compound; symmetry; functional; enthalpy of formation [eV atom⁻¹]
monoclinic ZrHfY4C6; C2/m; PET-MAD-S 1.6 (machine-learned potential); -0.4
Bi2Si3S9; P63/m; PBEsol; -0.4